| Compound | Space group | Method | Threshold energy for strong absorption (10 per micrometer) [eV] | Optical reflectance for 589 nm light [%] | Index of refraction n for 589 nm light | 589 nm extinction coefficient | Index of refraction n for 193 nm light | 193 nm extinction coefficient |
|---|---|---|---|---|---|---|---|---|
| SnAg<sub>2</sub>SrS<sub>3</sub>Se | #3 | DFT-r2SCAN | 2.402 | 26.03 | 3.072 | 0.174 | 2.076 | 1.775 |